With MACE-MPA-0 (machine-learned potential), we obtain for Ru2WTi (space group P4/mmm, no. 123) a volume of 15 Å³/atom.

With rSCAN, we obtain for Ge2AlTaO6 (space group P4/mmm, no. 123) (remark: doubtful) a hole mass (harmonic mean over directions) of 1.624 m_e.

In experiments on unstrained V3O5 (Magnéli phase, P2/c), the density is 4.76 g/cm³. Calculations on high-temperature V3O5 (-1% biaxial strain in the (001) plane) with GGA-PBEsol yield a lattice constant a of 9.875 Å, a lattice constant b of 4.867 Å, a lattice constant c of 7.069 Å, a density of 4.904 g/cm³, a mean distance to the nearest neighbour of 1.900 Å and a shortest distance from O to its first shell of neighbours of 1.833 Å.

Calculations on GaLiCs2Cl6 (space group Fm-3m, no. 225) with AM05 yield a mean electron effective mass of 0.49 m_e.

Calculations on Ir2MgO4 (space group Fd-3m, no. 227) (+3% biaxial strain in the (001) plane) with PET-OMAD-S (machine-learned potential) yield a lowest optical phonon at the zone centre (negative if imaginary) of 120.3 cm⁻¹.

Calculations on Zn4CuO5 (space group Imm2, no. 44) with GGA-PBEsol yield a density of states within about 0.2 eV of the Fermi level of 0.398 states/eV per atom, a spin polarisation near the Fermi level of -69.99 % and a largest spin moment on one atom of 0.526 μB.

Calculations on SnAg2Br6 (space group Fm-3m, no. 225) with HSE06@PBE yield a computed band gap of 1.6 eV.

With r²SCAN, we obtain for AlBAs2 (space group I2_12_12_1, no. 24) a mean electron effective mass of 0.35 m_e.

Calculations on HgAsSe2 (space group R-3m, no. 166) with PBEsol+D3(BJ) yield a computed band gap of 0.0 eV.

Calculations on cubic BSb with GGA-PBE yield a mean electronic relative permittivity of 11.45, a long-wavelength refractive index (mean over directions) of 3.384 and a birefringence (extraordinary less ordinary index) of 0.000.

With GGA-PBEsol, we obtain for ScTiCu2 (space group P4/mmm) a volume of 15 Å³/atom.

Calculations on a sheet of MoO3 (+1.5% biaxial strain in its plane) with HSE06@PBE yield a computed smallest direct gap of 4.420 eV.

Calculations on Ti2P4Te (space group P-6m2, no. 187) with PW91 yield a density of states within about 0.2 eV of the Fermi level of 0.509 states/eV per atom.

With WC, we obtain for ZrHf2C3 (space group I4/mmm, no. 139) a formation energy of -1.0 eV/atom.

Calculations on a two-dimensional (2D) nanosheet of WS2 (+1.5% biaxial strain in its plane) with LDA (VWN) yield a computed smallest direct gap of 1.781 eV.

With r²SCAN+D4, we obtain for AlIn3N4 (space group Pm, no. 6) (+1.5% biaxial strain in the (100) plane) a computed band gap of 0.7 eV.